rev-vdW-DF2 gives La₆Ge₃I₅ (P1̄, triclinic) a density of states within about 0.4 eV of the Fermi level of 0.256 states/eV per atom.

HSE06 predicts that HfZrN₂ (Pmmn, orthorhombic) has a density of states within about 0.2 eV of the Fermi level of 0.227 states/eV per atom.

r²SCANh predicts that PdGeSe₃ (C2/m, monoclinic) has an onset of strong absorption (10 per μm) of 2.308 eV, a reflectance at 589 nm of 33.90 %, a refractive index at 589 nm of 3.779, an extinction coefficient at 589 nm of 0.172, a refractive index at 193 nm of 2.180 and an extinction coefficient at 193 nm of 1.725.

PBEsol predicts that Ga₂BAs₂Sb (Imm2, orthorhombic) has a mean electron mass of 0.16 electron masses.

PBEsol predicts that monoclinic YbHO₂ has a shear modulus (Hill average) of 68.40 GPa, a Young's modulus (Hill average) of 174.5 GPa, a Poisson's ratio (Hill average) of 0.276, a longitudinal speed of sound in a polycrystal of 5.104 km/s, a transverse speed of sound in a polycrystal of 2.839 km/s and an elastic Debye temperature of 435.8 K.

r2SCAN predicts that the (100) face of In₄GeS₃ (I4/mmm, tetragonal) (11.2 Å thick) has a mean distance to the nearest neighbour of 2.744 Å, a distance between the film's outermost nuclei of 8.780 Å and a shortest distance between two atoms of 2.729 Å.

vdW-DF2 gives Mg₄Zn₄TeSSe₆ (Cm, monoclinic) (remark: doubtful: it includes the strain energy of another functional's geometry) an energy of formation of -1.03 eV per atom.

r2SCAN gives the (112̄0) face of LaAg₂Zn (R3̄m, rhombohedral) (11.4 Å thick) a surface energy of 0.98 J/m².

r2SCAN gives the (110) face of Ti₃WNi₂ (P4/mmm, tetragonal) (4.4 Å thick) a mean distance to the nearest neighbour of 2.411 Å, a distance between the film's outermost nuclei of 2.208 Å and a shortest distance between two atoms of 2.339 Å.

r2SCAN predicts that Au₂Ag₁₂In₅ (C2/m, monoclinic) has a volume of 19.2 Å³ per atom.

HSE06 gives gold replacing zinc (Au(Zn)) in CsCl-type YbZn (1 out of 16) a substitution energy of -1.06 eV.

MACE-MPA-0 (machine-learned potential) gives calcium replacing sodium (Ca(Na)) in NaYP₂O₇ (P2₁, monoclinic) (1 out of 4) a substitution energy of -2.30 eV.

rVV10 predicts that PdP₂S₆ (C2, monoclinic) (remark: doubtful) has a hole mass (harmonic mean over directions) of 0.998 m_e.

r2SCAN predicts that a neutral Ga-on-Al antisite in InGa4AlAs6 (Pm) (48-atom cell, from the pure elements) has a defect formation energy of 0.34 eV.

PBEsol+D3(BJ) gives a neutral cadmium vacancy (V(Cd)) (site 1 of 2) in Cd₂SnGeAs₄ (I4̄, tetragonal) (32-atom simulation cell, with respect to the elemental phases) (remark: doubtful: it includes the strain energy of another functional's geometry) a defect formation energy of 2.25 eV.

PET-MAD-S 1.6 (machine-learned potential) predicts that Mg2SeS (Fmm2) has a bulk modulus of 37 GPa.